Within DFT-LDA, CdGe₂Cl₆ (C2/m) is found to have a volume of 23 Å³ per atom. Within r2SCAN meta-GGA, Ga5N3PAs (Imm2) (remark: without LO-TO splitting) is found to have a highest zone-center phonon of 576 cm⁻¹. Within HSE06 hybrid DFT, YAgS₂ (P2/m) is found to have a formation energy of -1.5 eV per atom. Within GGA-PBEsol, In3Al2N4As (R3m) (-3% biaxial strain in the (10-10) plane) is found to have a volume of 15 Å³ per atom.